| Formula | Space group | Case | Functional | Remark | Result |
|---|---|---|---|---|---|
| Sc$_7$Rh$_2$Se$_2$ | #44 | (010) face, 14.0 Å thick | DFT-r2SCAN | - | theoretical bandgap energy 0.00 eV |
| Co$_2$Pd$_2$Ni$_5$ | #12 | (100) face, 10.2 Å thick | DFT-r2SCAN | - | net magnetization 0.94 μ_B/atom |
| In$_6$P$_5$As | #6 | tin dopant on an arsenic site (SnAs), 1 out of 4 | DFT-PBEsol | doubtful | substitution energy E$_{sub}$ 1.55 eV |
| LaAs5 | P21/m | neutral La vacancy, 36-atom cell, As-rich | SevenNet-0 (machine-learned potential) | doubtful: it relaxed to a cell whose proportions differ from the given one's by over 8% | E$_f$ 0.90 eV |
| A15 V3Au | Pm-3n | Lu substituting for Au, 1 in 8 | vdW-DF-C09 | - | electronic DOS in a window of about ±0.4 eV centered on the Fermi energy 1.368 states/eV per atom |
| BaSrAg2Sb2Se6 | Pm | - | DFT-PBEsol | doubtful | static ε$_r$ 47.1 |
| ZrIBr$_2$ | #38 | - | DFT (LDA) | - | theoretical width of the largest electronic gap close to E$_F$ 0.969 eV; theoretical energy gap between occupied and unoccupied states 0.000 eV |
| EuPd$_5$ | #65 | - | DFT-PBEsol | - | lattice parameter along the a axis 5.285 angstrom; length of lattice vector b 9.148 angstrom; cell length c 4.385 angstrom; ρ 10.72 g/cm^3; average nearest-neighbour interatomic distance 2.719 angstrom; Eu–neighbour distance averaged over the 18 closest atoms 3.305 angstrom |
| Nb2V3Mo2 | R-3m | (0001) surface, 18.7 Å film | SevenNet-0 (machine-learned potential) | - | surface energy per unit area 3.01 J/m² |
| FeIr$_4$ | #12 | zinc dopant on an iron site (ZnFe), 1 out of 6 | DFT (LDA) | - | electronic DOS in a window of about ±0.4 eV centered on the Fermi energy 0.964 states/eV per atom; spin polarization P close to the Fermi level 0.76 %; net μ$_{spin}$ per cell 2.671 μ_B; maximum spin magnetic moment on a single atom 2.439 μ_B |
| Pt$_7$Sb | #225 | neutral platinum-site vacancy (VPt) (next to 10 Pt and 2 Sb), 32-site supercell | DFT-PBEsol | - | electronic DOS in a window of about ±0.4 eV centered on the Fermi energy 0.948 states/eV per atom |
| PbPo | #225 | (110) face, 9.3 Å thick | r²SCAN+rVV10 | - | theoretical bandgap energy 0.75 eV |
| TaPt$_2$S$_3$Se$_3$ | #156 | neutral oxygen in an interstitial position (O$_\text{i}$), 36-site supercell | MS-B86bl | - | electronic DOS in a window of about ±0.4 eV centered on the Fermi energy 0.154 states/eV per atom |
| ZnFePO$_5$ | #2 | neutral interstitial iron (Fe$_\text{i}$), 32-site supercell | DFT-r2SCAN | - | maximum host-atom displacement 1.494 angstrom |
| TiNbSe | P4/nmm | - | HSE06+D3(BJ) | - | theoretical bandgap energy 0.00 eV |
| La2MoO6 | P21/c | Cr substituting for Mo, 1 in 4 | r²SCAN+rVV10 | - | substitution energy E$_{sub}$ 2.41 eV |